Calculated properties

Sc4SnSe3 (Cmmm) by HISS -> volume per atom 21.5 Å^3/atom